Calculated properties

We ran r²SCAN on Al1 Ni6 Si1 [No. 123] and found that its ΔE_f is -0.43 eV atom⁻¹. We ran r²SCAN on the (011) Al1 O6 Y3 surface [No. 58] and found that its ionization energy is 5.65 eV.